First-principles data

defect chalcopyrite ZnGa₂S₄ (space group I4̄), uniaxial [100] strain of +0.5% by GLLB-SC -> conduction-band effective mass 0.25 mₑ
BSbO4 (space group P6422) by DFT-PBEsol -> conduction-band effective mass 0.42 mₑ
NaGaH₄ (space group P4₂/nmc) by mBJ -> conduction-band effective mass 0.56 mₑ
Zr₂As₃PS₁₂ (space group Pm) by r²SCAN+rVV10 -> conduction-band effective mass 0.87 mₑ